r2SCAN meta-GGA predicts that Ag3Pd3Se8 (space group R-3m) has a permittivity at 633 nm (ε1) of 1.7 and a permittivity at 633 nm (ε2) of 17.
r2SCAN+rVV10 predicts that SiNCl (space group Pca2_1, No. 29) has a mean Bader charge (Si) of 3.17 e, a mean Bader charge (N) of -2.39 e and a mean Bader charge (Cl) of -0.78 e.